DFT results

Formula & Symmetry & System & Method & Calculated bandgap energy [eV] & experiment \\
\hline
trigonal lithium hafnium chloride & No. 162 & lattice parameters set to Li$_{2}$HfBr$_{6}$ values & DD-r2SCANH & 7.8 & - \\
rhombohedral SiSn & No. 166 & under uniaxial strain of -0.5% in the [0001] direction & DFT-r2SCAN & 0.0 & - \\
tetragonal AgGaGeSe$_{4}$ & No. 82 & - & DFT-HSE06 & 2.2 & AgGaGeSe4 (tetragonal): band gap = 2.27 eV \\
BaGe2 & P-3m1 & on the lattice of BaSi2 & DFT-r2SCAN & 0.0 & unstrained BaGe2 (orthorhombic, Pnma): band gap = 1.0 eV \\